First-principles data

Within r²SCAN+D3(BJ), a neutral O vacancy (site 2 of 3) in CaAlB3O7 [Cmme] (48-atom cell, from the pure elements) is found to have a formation enthalpy of 6.99 eV. Within r2SCAN, a neutral gallium vacancy (VGa) (next to 4 Sb) in Ga7P3As2Sb2 [Cm] (42-atom supercell, referenced to the pure elements) is found to have a formation enthalpy of 1.06 eV.